DFT results

When a freestanding (100)-oriented rutile TiO₂ (P42/mnm) film 6 cation layers thick (2×2 cell, with 1 × (3 O replaced by 2 N) on each face per 54 Å² cell) is calculated with PBEsol on r²SCAN+rVV10 geometries (remark: not checked against measurements), the surface energy (mean of both faces, relative to the crystal and free NH3 and H2O at 0 K) is 2.1 J/m², the energy change from the bare film (per 3 O replaced by 2 N, taking up NH3 and giving off H2O, negative if favorable) is 4.406 eV and the magnitude of the difference between its faces' vacuum levels is 0.05 eV.
When an isolated slab with 8 metal-atom layers built from bulk P42/nmc Hf₀.₅Zr₀.₅O₂ in the (001) orientation (indexed on a 3.6 × 3.6 × 5.2 Å cell, Hf and Zr in alternate planes, with 2 × (O replaced by 2 F) on each face per 26 Å² cell) is calculated with r²SCAN+rVV10 (remark: not checked against measurements; it may have no barrier to the lower form; only metastable), the surface energy (mean of both faces, relative to the crystal and free HF and H2O at 0 K) is -0.9 J/m², the energy relative to the bulk monoclinic (P21/c) phase and free HF and H2O at 0 K is -78.3 meV per cation, the energy change from the bare film (per O replaced by 2 F, taking up HF and giving off H2O, negative if favorable) is -2.055 eV, the energy above the lowest structure found for this film is 82 meV per cation, the magnitude of the difference between its faces' vacuum levels is 0.04 eV and the change in ionisation energy from the bare film (from the bulk band edge, mean of both faces) is 0.53 eV.
We ran one-shot HSE06 on r²SCAN+rVV10 orbitals and geometries on a Pca2_1 HfO₂ (010) slab in vacuum (6 cation layers) (polar axis c, at -3% biaxial strain, bare) (remark: not checked against measurements; it may have no barrier to the lower form; only metastable) and found that its surface energy (mean of both faces, relative to the equally strained crystal) is 1.9 J/m² and its energy relative to the bulk monoclinic (P21/c) phase without strain is 651.0 meV per cation.
We ran LDA on r²SCAN+rVV10 geometries on free-standing Al₂O₃(-201) (θ parent phase, C2/m, thickness of 4 cation layers) (indexed on a 11.8 × 2.9 × 5.6 Å cell, bare) (remark: not checked against measurements) and found that its surface energy (mean of both faces) is 1.5 J/m².
We ran RPBE on rescaled PBEsol geometries on the (430) surface of Rh [Fm-3m] (unreconstructed, vicinal to (110)) (remark: not checked against measurements) and found that its surface energy is 2.2 J/m².